{"compound": "Na4OI2", "space_group": "I4/mmm", "method": "DFT-PBE", "theoretical least direct gap [eV]": 2.24}